Computed values

| Formula | Case | Functional | Remark | Result |
|---|---|---|---|---|
| gaseous AlHCl | name: chlorohydridoaluminium | B2GP-PLYP-D3(BJ)//ωB97X-D3(BJ) | not checked against measurements | IP_vert 8.29 eV; EA_v 1.06 eV; adiabatic electron affinity EA_ad 1.48 eV; vertical detachment energy of the anion 1.84 eV |
| gaseous SiF2(NEt2) | name: (diethylamido)difluorosilicon | B2GP-PLYP-D3(BJ)//ωB97X-D3(BJ) | not checked against measurements | IP_vert 7.98 eV; IE_ad 6.87 eV; EA_v 0.76 eV; adiabatic electron affinity EA_ad 1.69 eV; vertical detachment energy of the anion 2.58 eV |
| gaseous AsH2I | name: iodoarsine | PBE0-D3(BJ)//ωB97X-D3(BJ) | - | IP_vert 9.18 eV |
| gaseous As(NH2) | name: amidoarsenic | B2GP-PLYP-D3(BJ)//ωB97X-D3(BJ) | not checked against measurements; a ground state's spin is unsure | IP_vert 7.77 eV; IE_ad 7.46 eV; EA_v 0.58 eV; adiabatic electron affinity EA_ad 0.64 eV |
| gaseous AlH2Br | name: bromodihydridoaluminium | ωB97M-V//ωB97X-D3(BJ) | - | IP_vert 10.68 eV; IE_ad 10.38 eV |
| gaseous NbMe | name: methylniobium | PBE0-D3(BJ)//ωB97X-D3(BJ) | not checked against measurements | IP_vert 6.86 eV; IE_ad 6.76 eV; EA_v 0.47 eV |
| gaseous Ge(tBu)Cl3 | name: (tert-butyl)trichlorogermane | B2GP-PLYP-D3(BJ)//ωB97X-D3(BJ) | not checked against measurements | IP_vert 10.34 eV; IE_ad 9.47 eV; adiabatic electron affinity EA_ad 1.14 eV; vertical detachment energy of the anion 2.80 eV |
| gaseous PH(CF3) | name: hydrido(trifluoromethyl)phosphorus | CCSD(T)//ωB97X-D3(BJ) | not checked against measurements | IP_vert 10.34 eV; adiabatic ionisation potential (AIP) for forming the rearranged cation 8.40 eV; EA_v 1.92 eV; adiabatic electron affinity EA_ad 2.07 eV; vertical detachment energy of the anion 2.21 eV |
| gaseous MoSCl4 | name: tetrachlorosulfidomolybdenum | PBE0-D3(BJ)//ωB97X-D3(BJ) | not checked against measurements | IP_vert 10.35 eV; adiabatic ionisation potential (AIP) for forming the rearranged cation 8.90 eV; EA_v 3.79 eV; adiabatic electron affinity EA_ad 4.03 eV; vertical detachment energy of the anion 4.15 eV |
| gaseous Al(iBu) | name: isobutylaluminium | B2GP-PLYP-D3(BJ)//ωB97X-D3(BJ) | - | IP_vert 7.27 eV; IE_ad 7.13 eV |
| gaseous GaMe2(OEt) | name: ethoxodimethylgallium | ωB97M-V//ωB97X-D3(BJ) | not checked against measurements | IP_vert 9.59 eV; IE_ad 8.66 eV |
| gaseous SnMe(NMe2)2 | name: bis(dimethylamido)(methyl)tin | PBE0-D3(BJ)//ωB97X-D3(BJ) | not checked against measurements | IP_vert 6.54 eV; IE_ad 6.08 eV; EA_v 1.15 eV; adiabatic electron affinity EA_ad 1.84 eV; vertical detachment energy of the anion 2.26 eV |
| gaseous Ti(OEt)3 | name: triethoxotitanium | B2GP-PLYP-D3(BJ)//ωB97X-D3(BJ) | not checked against measurements | IP_vert 6.48 eV; IE_ad 6.24 eV; adiabatic electron affinity EA_ad 0.01 eV; vertical detachment energy of the anion 0.14 eV |
| gaseous AuF | name: gold monofluoride | CCSD(T)//ωB97X-D3(BJ) | not checked against measurements; includes a large, rough spin-orbit shift | IP_vert 11.07 eV; IE_ad 10.99 eV |
| gaseous PH2(NHtBu) | name: (tert-butylamino)phosphine | CCSD(T)//ωB97X-D3(BJ) | not checked against measurements | IP_vert 9.03 eV; IE_ad 7.95 eV |
| gaseous Ru(PhEt)(chd) | name: (1,3-cyclohexadiene)(ethylbenzene)ruthenium | ωB97M-V//ωB97X-D3(BJ) | not checked against measurements | IP_vert 6.69 eV; IE_ad 6.06 eV |
| gaseous Ni(CO)2(PH3) | name: dicarbonyl(phosphine)nickel | B2GP-PLYP-D3(BJ)//ωB97X-D3(BJ) | not checked against measurements; the double hybrid and the other functionals disagree | IP_vert 9.25 eV; IE_ad 8.78 eV |
| gaseous Ga(NH3) | name: amminegallium | r2SCAN-D4//ωB97X-D3(BJ) | not checked against measurements | IP_vert 5.12 eV; IE_ad 5.11 eV; EA (adiabatic, anion made up of loosely associated fragments) 0.22 eV; VDE of the anionic complex of weakly interacting fragments 0.59 eV |
| gaseous ZnCl(StBu) | name: (tert-butanethiolato)chlorozinc | B2GP-PLYP-D3(BJ)//ωB97X-D3(BJ) | not checked against measurements | IP_vert 8.94 eV; IE_ad 8.78 eV; adiabatic electron affinity EA_ad 0.80 eV; vertical detachment energy of the anion 1.90 eV |
| gaseous InMe2(NMe3) | name: dimethyl(trimethylamine)indium | r2SCAN-D4//ωB97X-D3(BJ) | not checked against measurements | IP_vert 5.93 eV; IE_ad 5.00 eV; EA_v 0.22 eV; adiabatic electron affinity EA_ad 0.77 eV; vertical detachment energy of the anion 1.11 eV |
| gaseous TaF5(thf) | name: pentafluoro(tetrahydrofuran)tantalum | r2SCAN-D4//ωB97X-D3(BJ) | not checked against measurements | IP_vert 10.86 eV; first adiabatic ionization energy (cation fragmented but still loosely held together) 9.86 eV; adiabatic electron affinity EA_ad 0.10 eV; vertical detachment energy of the anion 1.01 eV |
| gaseous SiN | name: silicon mononitride | B2GP-PLYP-D3(BJ)//ωB97X-D3(BJ) | not checked against measurements | IP_vert 10.13 eV; EA_v 3.21 eV |
| gaseous RuH(PF3) | name: hydrido(trifluorophosphine)ruthenium | ωB97M-V//ωB97X-D3(BJ) | not checked against measurements | IP_vert 8.11 eV; IE_ad 7.76 eV; adiabatic electron affinity EA_ad 1.32 eV; vertical detachment energy of the anion 2.40 eV |
| gaseous GaCl2(OSiH3) | name: dichloro(siloxo)gallium | PBE0-D3(BJ)//ωB97X-D3(BJ) | not checked against measurements | IP_vert 11.00 eV; IE_ad 10.06 eV; EA_v 0.46 eV; adiabatic electron affinity EA_ad 1.82 eV; vertical detachment energy of the anion 3.22 eV |
| gaseous RuF(CO)3 | name: tricarbonylfluororuthenium | PBE0-D3(BJ)//ωB97X-D3(BJ) | not checked against measurements | IP_vert 9.26 eV; IE_ad 8.09 eV; EA_v 2.25 eV; adiabatic electron affinity EA_ad 2.66 eV; vertical detachment energy of the anion 3.50 eV |
| gaseous OF2 | name: oxygen difluoride | r2SCAN-D4//ωB97X-D3(BJ) | not checked against measurements | IP_vert 12.77 eV; adiabatic EA (large bond elongation in the anion) 2.69 eV; vertical photodetachment energy of the anion (markedly stretched structure) 3.89 eV |
| gaseous IrF2(OH) | name: difluoro(hydroxo)iridium | r2SCAN-D4//ωB97X-D3(BJ) | not checked against measurements | IP_vert 10.17 eV; IE_ad 9.56 eV; EA_v 1.88 eV; adiabatic electron affinity EA_ad 2.32 eV; vertical detachment energy of the anion 2.73 eV |
| gaseous GeMe2Cl2 | name: dichlorodimethylgermane | CCSD(T)//ωB97X-D3(BJ) | not checked against measurements | IP_vert 10.79 eV; IE_ad 10.19 eV; adiabatic electron affinity EA_ad 0.55 eV; vertical detachment energy of the anion 2.64 eV |
| gaseous CrOBr | name: bromooxochromium | ωB97M-V//ωB97X-D3(BJ) | not checked against measurements; spin-contaminated | IP_vert 9.42 eV |
| gaseous SnH3 | name: tin trihydride | r2SCAN-D4//ωB97X-D3(BJ) | not checked against measurements | IP_vert 8.51 eV; IE_ad 7.75 eV; EA_v 1.24 eV; adiabatic electron affinity EA_ad 1.84 eV; vertical detachment energy of the anion 2.24 eV |
| gaseous NbOCl2 | name: dichlorooxoniobium | B2GP-PLYP-D3(BJ)//ωB97X-D3(BJ) | not checked against measurements | IP_vert 8.89 eV; IE_ad 8.54 eV; EA_v 1.72 eV |
| gaseous GaMe2(nPr) | name: dimethyl(propyl)gallium | CCSD(T)//ωB97X-D3(BJ) | - | IP_vert 9.15 eV |